Computed values

formula	space group	theory	remark	result
HoLuS<sub>3</sub>	R3	r2SCAN+rVV10	4f moments left out	total magnetic moment per atom 0.00 μ_B/atom
K2MgH4	I4/mmm	HSE06 hybrid DFT	-	calculated direct band gap 4.92 eV; calculated density 1.61 g/cm^3; energy above the lowest-energy combination of other phases -6 meV per atom
AgBI<sub>4</sub>	Cc	r2SCAN+rVV10	-	calculated density 4.95 g/cm^3; cohesive energy per atom 2.65 eV per atom
Mn3Fe2B2	C2/c	r2SCAN meta-GGA	the magnetic order is undecided	total magnetic moment per atom 1.90 μ_B/atom
BaCuMnO3	C2/c	r2SCAN meta-GGA	-	highest magnetic moment on any atom 3.13 Bohr magnetons; saturation magnetisation μ_0M_s 0.00 T; energy gain of the FM state over the most stable alternative spin configuration -17 meV per magnetic atom
tetragonal GdTa2Ge2	P4/mmm	r2SCAN meta-GGA	-	formation enthalpy -0.52 eV per atom
K<sub>2</sub>RhTe<sub>2</sub>	Immm	r2SCAN+rVV10	-	V/N 31.7 Å³/atom
CPU<sub>2</sub>	R-3m	r2SCAN meta-GGA	-	formation enthalpy -0.71 eV per atom